Within B2GP-PLYP-D3(BJ)//ωB97X-D3(BJ), the gas-phase dissociative ionization e⁻ + Os(OH)2 → Os(OH)⁺ + OH + 2 e⁻ (remark: not checked against measurements; a ground state's spin is unsure) is found to have a thermochemical threshold at 0 K of 12.69 eV. the gas-phase ion-pair formation e⁻ + NiCl2(py) → NiCl(py)⁺ + Cl⁻ + e⁻ (py: pyridine) was studied in PBE0-D3(BJ)//ωB97X-D3(BJ) (remark: not checked against measurements), where its thermochemical threshold at 0 K equals 7.11 eV. Within PBE0-D3(BJ)//ωB97X-D3(BJ), the gas-phase dissociative ionization e⁻ + SnMe2F2 → SnMeF2 + CH3⁺ + 2 e⁻ (remark: not checked against measurements) is found to have a thermochemical threshold at 0 K of 12.84 eV. electron-impact dissociative attachment of GeH₂FCl gas forming GeH₂F and Cl⁻ was studied in ωB97M-V//ωB97X-D3(BJ) (remark: not checked against measurements), where its thermochemical threshold at 0 K equals 0.59 eV. the electron-induced ion-pair dissociation of gaseous ZnCl(NC₄H₈) into the ZnCl⁻ anion and a rearranged NC₄H₈⁺ cation (ligand: pyrrolidino) was studied in PBE0-D3(BJ)//ωB97X-D3(BJ) (remark: not checked against measurements), where its thermochemical threshold at 0 K equals 5.87 eV. the gas-phase dissociative electron attachment e⁻ + Ru(EtCp)Et(CO) → Ru(EtCp)(CO)⁻ + C2H5 was studied in ωB97M-V//ωB97X-D3(BJ) (remark: not checked against measurements), where its thermochemical threshold at 0 K equals 1.88 eV. the gas-phase electron-impact dissociative ionization e + MnCl(CO)₂ → Mn(CO)₂⁺ + Cl + 2e was studied in PBE0-D3(BJ)//ωB97X-D3(BJ) (remark: not checked against measurements), where its thermochemical threshold at 0 K equals 10.77 eV. Within B2GP-PLYP-D3(BJ)//ωB97X-D3(BJ), the gas-phase dissociative ionization e⁻ + SnH2Me → SnH2⁺ (as loosely held pieces) + CH3 + 2 e⁻ (remark: not checked against measurements) is found to have a thermochemical threshold at 0 K of 9.29 eV.